{"compound": "Pb2MgSSe2", "space_group": "P-3m1", "method": "PET-OMAD-S (machine-learned potential)", "remark": "without LO-TO splitting", "ω_max(Γ) [cm⁻¹]": 246}
{"compound": "Ba2Mg2SeS3", "space_group": "Pmm2", "system": "+2% uniaxial strain along [001], other dimensions held", "method": "DD-r2SCANH", "calculated E_gap [eV]": 3.77}
{"compound": "Zr3Y", "space_group": "P-6m2", "method": "HSE06 hybrid DFT", "softest optical mode frequency at q = 0 (negative if unstable) [cm⁻¹]": 77.24}
{"compound": "L12 InAg3", "system": "+1% uniaxial strain along [111]", "method": "AM05", "remark": "doubtful: the k-mesh, or the interpolation on it, may be too coarse", "strain-induced change in total energy [meV atom⁻¹]": 0.210, "uniaxial stress σ (positive in tension) [GPa]": 0.610}
{"compound": "1T-PtS2", "space_group": "P-3m1", "system": "+3% biaxial strain in the (10-10) plane, other dimensions held", "method": "GFN1-xTB (tight binding)", "strain-induced change in total energy [meV atom⁻¹]": -176.8, "mean biaxial stress (tension positive) [GPa]": 3.563}
{"compound": "HgPb2Sn3Te6", "space_group": "C2/m", "method": "PET-OMat-S (machine-learned potential)", "volume [A^3/atom]": 33.2}
{"compound": "Al2Ga3P4Sb", "space_group": "R3m", "method": "DFT (PBEsol)", "volume [A^3/atom]": 21.8}
{"compound": "Al2AgS3I", "space_group": "Cm", "method": "r2SCAN meta-GGA", "ΔHf [eV per atom]": -1.00}